First-principles data

Calculations on the band of the Si-H stretch of SiH3 bonded to O (the lower in wavenumber of 2 such; one mode per cell) at the reacting site after the step O-H* + SiH3(NiPr2) → O-SiH3* + HNiPr2 on amorphous SiO2 with 4.1 OH/nm² (A_cell = 1.5 nm²) with r²SCAN+rVV10 (remark: not checked against measurements; one small patch, and a learned potential made the glass; the product may have lower forms) yield an infrared intensity (per cell, field normal to the surface) of 6.2 km/mol.
With r²SCAN+rVV10, we obtain for the band of the N-H stretch of hydrogen-bonded NH2 bonded to two Si (the lower in wavenumber of 2 such; one mode per cell) at the reacting site after the step N-H* + MoCl5 → N-MoCl4* + HCl on β-Si3N4(0001) with surface densities of 6.0 nm⁻² for NH2 and 6.0 nm⁻² for NH (A_cell = 1.5 nm²) (remark: not checked against measurements; the product may have lower forms) an infrared intensity (per cell, field normal to the surface) of 17 km/mol.
With r²SCAN+rVV10, we obtain for the band of the C-C stretch of CH3 bonded to C (mixed with the rock of CH3 bonded to C; skeletal bend at S bonded to C and three Mo; one mode per cell) at the reacting site after the step EtSH → SEt* + H* (EtSH dissociates at a bond to H) on bare Mo(110) (1.1 nm² cell) (remark: not checked against measurements; the product may have lower forms) an infrared intensity (per cell, field normal to the surface) of 0.8 km/mol.
With rev-vdW-DF2, we obtain for the band of the antisymmetric N-H stretch of NH2 bonded to Si (the lower in wavenumber of 2 such; one mode per cell) at the reacting site after the step N-H* + MoO2Cl2 → N-MoO2Cl* + HCl on silicon (100)-(2×1) surface with one NH2 group and one hydrogen atom per dimer and the groups lined up on one side of the row (A_cell = 1.2 nm²) (remark: not checked against measurements; the product may have lower forms) an infrared intensity (per cell, field normal to the surface) of 1.6 km/mol.